Meep, on r2SCAN gives TaGeAs [P4/nmm] (gap: HSE06) a reticle-induced offset in best focus between two pitches of 9.9 nm and a dense-line contrast of the mask of 90.9 %.

PBEsol gives KTlS [Pnma] a volume of 30 Å3/atom.

anisotropic Eliashberg theory in r2SCAN gives ordered YSe0.75S0.25 [I4/mmm] (spin-orbit: if heavy) a r2SCAN superconducting critical temperature from the anisotropic Eliashberg equations with any spin–orbit coupling (SOC) correction applied of 7.1 K.

r2SCAN+U predicts that the (120) surface of CsCuO(O2) [P21/c] (remark: perhaps lowered by a distortion) has a surface formation energy of 0.2 J/m2.